Simulation summary

We ran WC on GaHf2Sb3 (space group P-4m2, No. 115) (at 6 GPa) and found that its calculated band gap is 0.0 eV.